β-Cr2N [P-31m] / r2SCAN+rVV10 / formation energy per atom: -0.31 eV/atom; vs experiment: formation enthalpy = -125.5 kJ/mol, or -0.4336 eV/atom (hexagonal, 298 K)
Ti2CrIr2CuGa2 [Fmm2, #42] / BEEF-vdW (remark: doubtful: it includes the strain energy of another functional's geometry) / formation energy per atom: -0.44 eV/atom
In3P2As [Immm, #71] / LDA (remark: doubtful: it includes the strain energy of another functional's geometry) / formation energy per atom: -0.04 eV/atom
Hf2Ti2NbN5 [R-3m, #166] / GGA-PBEsol / formation energy per atom: -1.74 eV/atom
WMo3CrC5 [Amm2, #38] / LAK (remark: doubtful: it includes the strain energy of another functional's geometry) / formation energy per atom: 0.01 eV/atom
Hf2PtGe [P21/m] / SevenNet-0 (machine-learned potential) / formation energy per atom: -0.93 eV/atom
Mo2WIr3AlGe2 [Pm, #6] / r²SCAN / formation energy per atom: -0.07 eV/atom
PdPt2NiGe2 [P3m1, #156] / OFR2 (remark: doubtful: it includes the strain energy of another functional's geometry) / formation energy per atom: -0.36 eV/atom